At the r²SCAN+rVV10 level, cubic Hf6AgHg (Pm-3) shows a D_calc of 13.97 g cm⁻³, an E_hull (compound itself excluded from the hull) of 89 meV per atom, an atomization energy per atom of 5.53 eV/atom and a total DOS at the Fermi energy of 0.86 per eV per atom. At the r²SCAN+rVV10 level, rhombohedral CaCdS2 (R-3m) shows a formation enthalpy of -1.60 eV/atom. At the r²SCAN+rVV10 level, rhombohedral InGaTe2 (R3m) shows a D_calc of 5.53 g cm⁻³, an E_hull (compound itself excluded from the hull) of 24 meV per atom and an atomization energy per atom of 3.07 eV/atom. At the HSE06 level, orthorhombic KTlGaAlSe4 (I222) shows a volume of 26.8 Å3/atom. At the r²SCAN level, BiMg2AlMo6O24 (Pc) shows a D_calc of 3.69 g cm⁻³, an E_hull (compound itself excluded from the hull) of 41 meV per atom and an atomization energy per atom of 5.45 eV/atom. According to r²SCAN, a neutral Lu vacancy in orthorhombic LuFeO3 (Pnma) has a change in total supercell magnetisation on introducing a vacancy of 1 Bohr magnetons. At the r²SCAN level, tetragonal CsMg4P3 (P4/mmm) shows a shear modulus of 22 GPa and an elastic modulus of 54 GPa. According to r²SCAN, tetragonal Hf2NbSb2 (I4/mmm) has a volume of 21.9 Å3/atom.